With DD-PBE0 on HSE06 geometries, we obtain for substitutional nickel (Ni_Si) in diamond cubic elemental silicon (Fd-3m) (charge +1, spin 1/2, about C3v symmetry, nucleus: Si with 4 Si at 2.35 to 2.37 Å, 3.92 Å from the atom with the most spin, mean of 3 alike) (remark: sensitive to the k-mesh) an atomic spin population (Voronoi partitioning) of 0.033 electrons.